DFT results

When neutral He in an interstitial position in Ag3SbSe3 [R-3, no. 148] (pure-element reservoirs, 28-atom supercell) is calculated with GGA-PBEsol, the E_form is 0.32 eV. When a neutral Tl vacancy in Au2TlKTe2 [P-3m1, no. 164] (pure-element reservoirs, 24-atom supercell) is calculated with mBEEF (remark: doubtful: it includes the strain energy of another functional's geometry), the E_form is 0.55 eV. When a neutral N-on-As antisite (next to 3 Ga and 1 In) in InGa5N4As2 [Cm] (36-atom cell, from the pure elements) is calculated with r2SCAN meta-GGA, the E_form is -0.72 eV. We ran HSE06 hybrid DFT on Ta2Nb5TiC6 [Amm2, no. 38] and found that its average volume per atom is 12.2 A^3/atom.